DFT-r2SCAN gives an O atom (bonded to 1 In, 2 Ga and 1 Zn at 1.90 to 2.17 Å) (the lower in coupling of 2 such) in amorphous InGaZnO₄ with a low mass density of 5.53 g cm⁻³ (defect-free, melt-quenched sample 5) (remark: such values missed their lab check; a learned potential made the glass) a quadrupole coupling C_Q of ¹⁷O of -2.28 MHz and a field-gradient asymmetry η of 0.44.